| formula | symmetry | case | functional | workfunction [eV] |
|---|---|---|---|---|
| Fe2Co3Ge | P-3m1 | (10-13) surface | r2SCAN | 4.65 |
| Heusler Fe2TiSn | - | (210)-oriented surface | r2SCAN | 3.55 |
| Nb2NiSi2 | C2/m | (20-1)-oriented surface, spin-restricted | r2SCAN | 4.51 |
| L21 Co2FeGe | - | (331)-oriented surface | r2SCAN | 4.27 |
| La5ZnPb3 | P6_3/mcm | (10-10)-oriented surface | r2SCAN | 3.60 |
| LaMn2Ni3 | P6/mmm | (11-21)-oriented surface | r2SCAN | 3.55 |
| Zr4CuP | P4/mcc | (332) surface | r2SCAN | 3.84 |
| RhGeS | P2_1/c | (001)-oriented surface | r2SCAN | 5.12 |
| Pt2Cu3 | R-3m | (01-12)-oriented surface | r2SCAN | 5.08 |
| UMn | Fd-3m | (110)-oriented surface | r2SCAN | 3.88 |
| Ca3CuON2 | P4/mmm | (110)-oriented surface | r2SCAN+rVV10 | 3.41 |
| LaRu2Al10 | Cmcm | (010) surface | r2SCAN | 4.31 |
| Ru2Al3 | I4/mmm | (001)-oriented surface | r2SCAN | 3.28 |
| La2Al7 | P-3m1 | (10-10)-oriented surface | r2SCAN | 3.26 |
| LaPdCd2 | Cmcm | (010) surface | r2SCAN+rVV10 | 3.08 |
| PrZnGa3 | I4mm | (110)-oriented surface | r2SCAN | 3.81 |